We ran r²SCAN on a Zn atom (bonded to 3 O; to 4 O without the defect; 2.29 Å from the defect) at an O vacancy holding two H (charge 0; as two H on metals; the missing O was bonded to 4 Zn; nearest metals Zn at 1.7 Å, Zn at 2.0 Å, Zn at 2.1 Å, Zn at 2.6 Å and In at 3.1 Å) in amorphous ternary oxide containing indium and zinc in a mole ratio of 1 to 5 (remark: not checked against measurements; a learned potential made the glass; with the core hole its sign may differ) and found that its initial-state Zn 1s binding energy relative to the average for zinc in the defect-free film is 0.62 eV and its initial-state chemical shift of the Zn 1s XPS binding energy from the same atom's defect-free value is 0.41 eV.
We ran DD-r²SCAN on a Sb-for-Zn substitution (Sb_Zn) in cubic ZnTe (μ_tot(q = +2) = 1 μB, μ_tot(q = +1) = 0 μB) (remark: such values missed their lab check) and found that its emission linewidth at 0 K for electron capture by the +2 charge state is 0.14 eV.
We ran r²SCAN with semicore states on a Ga atom (bonded to 4 O at 1.83 to 1.95 Å) in amorphous Ga-Zn oxide (Ga:Zn = 1:2) (defect-free, quenched sample 7) (remark: such values missed their lab check; a learned potential made the glass; the sign means little, as η is near 1) and found that its ⁷¹Ga quadrupolar coupling constant C_Q is -13.8 MHz.
When a Ga atom (bonded to 4 O; 3.81 Å from the defect) at interstitial H (charge -1; as a hydroxyl; nearest metals Zn at 2.4 Å, In at 2.7 Å, In at 3.1 Å, Ga at 3.1 Å and Ga at 3.2 Å) in amorphous In-Ga-Zn-O (In:Ga:Zn = 4:1:1) is calculated with LAK on r²SCAN geometries (remark: such values missed their lab check; a learned potential made the glass; it may ionize in a larger cell; metals trap two of the electrons, and in HSE06 such forms are almost never as stable as charge +1; includes a lasting rearrangement of the glass), the ⁷¹Ga quadrupolar coupling constant C_Q is 17.7 MHz.
We ran r²SCAN on an O atom (bonded to 3 In and 1 Zn; 3.02 Å from the defect) at an O vacancy (charge 0; the missing O was bonded to 3 In and 1 Zn; nearest metals In at 1.8 Å, In at 2.1 Å, Zn at 2.4 Å, In at 2.4 Å and Ga at 2.9 Å) in amorphous In-Ga-Zn-O (In:Ga:Zn = 3:1:1) (remark: not checked against measurements; a learned potential made the glass; with the core hole its sign may differ) and found that its initial-state O 1s binding energy relative to the average for oxygen in the defect-free film is -0.20 eV and its initial-state chemical shift of the O 1s XPS binding energy from the same atom's defect-free value is 0.14 eV.
When the F-43m phase of InAs with Hg-for-In substitution at 6.25% of the In positions (doping level 1.1×10²¹ cm⁻³) (periodic doping, neutral charge state, lattice vectors held at pristine r2SCAN+rVV10 values, SOC off) is calculated with LAK on r²SCAN geometries (remark: not checked against measurements), the VBM position above EF is 0.241 eV and the depth of the Fermi level below the CBM is 0.688 eV.
We ran HSE on the Ta-N pair (Ta_Hf–N_i) in monoclinic HfO2 (space group P2_1/c) (lowest-energy configuration for each charge state) (remark: the pair may not be bound; not checked against measurements) and found that its transition level ε(2+/3+) measured from the VBM is 1.82 eV, its pressure coefficient of the (+3/+2) transition level relative to the valence band maximum is -20 meV/GPa and its pressure coefficient of the (+3/+2) transition level relative to the conduction band, as depth below the CBM is 20 meV/GPa.
We ran PBEsol + harmonic transition-state theory on rescaled r²SCAN geometries and vibrations on P hopping between interstitial positions in AuAl2 (space group Fm-3m) (in its equilibrium configuration P kicks out a host Au atom and occupies its site) (remark: not checked against measurements; the lowest interstitial has a host atom off its site, which may take a high barrier to reach; in the undisturbed crystal it would dissolve less, bind to vacancies more strongly and perhaps move faster; most of the impurity would be trapped at vacancies, so a measured diffusivity would be lower; reaching this path from the most stable site may cost more) and found that its common logarithm of the diffusion constant in m² s⁻¹ at 100 °C is -20.8, its common logarithm of the diffusion constant in m² s⁻¹ at 400 °C is -14.5, its common logarithm of the diffusion constant in m² s⁻¹ at 800 °C is -11.5, its apparent activation energy of the diffusion coefficient at 400 °C is 1.05 eV and its log₁₀[D₀/(m² s⁻¹)] at 400 °C is -6.6.
We ran LDA on PBEsol geometries on randomly distributed Hf_Al substitutional defects in Al (space group Fm-3m) (c = 12.0/100 per lattice site) and found that its density of states at the Fermi level is 0.46 states/(eV atom).
We ran HSE on Fe on Ge's site in rutile GeO2 (space group P42/mnm) (net spin 3 μB at charge +1 and 2 μB at charge 0) (remark: such values missed their lab check) and found that its emission linewidth at 0 K for electron capture by the +1 charge state is 0.51 eV.
When I-covered Nb(110) at a coverage of 9.8 I atoms/nm², starting from the clean surface (lateral cell area of 0.92 nm²) is calculated with r²SCAN+rVV10 (remark: a rebuilt layer, which a real surface needn't reach), the mean Bader charge of added I bonded to 2 Nb is -0.49 e and the mean I-Nb bond distance for added I coordinated to 2 Nb is 2.857 Å.
We ran PBEsol on r²SCAN+rVV10 geometries on a short-circuited W(110)/Hf0.5Zr0.5O2(001)/W(110) capacitor with a polar Pca2_1 film (8 cation planes thick, ordered alloy, bcc W strained to fit the film, abrupt single-domain model, polarization counted from cubic fluorite, with 1/2 O removed for each outermost cation at its top interface, polarized toward the top interface) (remark: not checked against measurements) and found that its out-of-plane electric field E_film (negative if opposed to the polarization P) is -1.5 MV/cm.